Calculations on the reaction SiFClBr2⁺(g) → SiFBr2⁺(g) + Cl(g) with ωB97M-V//ωB97X-D3(BJ) (remark: not checked against measurements) yield a reaction energy for dissociation at 0 K of 1.92 eV.
Calculations on gaseous SiFBrI2 (name: bromofluorodiiodosilane) with r2SCAN-D4//ωB97X-D3(BJ) yield an adiabatic ionization energy of 9.36 eV.
With r2SCAN+rVV10, we obtain for one HF molecule in FSG (SiOF) with 7 at.% F (modeled as Si36F8O68) (at the transition state in the bottleneck of one simulation cell, within a ring of 13 Si and 13 O, centered 2.34 Å from the nearest atom of the unperturbed glass, shortest contact H···O 1.80 Å) (remark: the glass is a bond-switching model) a QTAIM charge of the molecule of -0.03 e, an intramolecular bond length of 0.943 Å, a largest single-atom displacement of the glass network of 0.29 Å and a strain energy stored in the glass of 0.11 eV.
Calculations on CH4 on the (111) surface of copper with rev-vdW-DF2 yield a zero-point energy change on adsorption (ΔZPE) of 0.02 eV, a Bader charge on the adsorbate (net) of -0.02 e, a work function change upon adsorption at one adsorbate per 0.9 nm² of -0.09 eV and an ω_max of the adsorbate (harmonic) of 3051 cm^-1.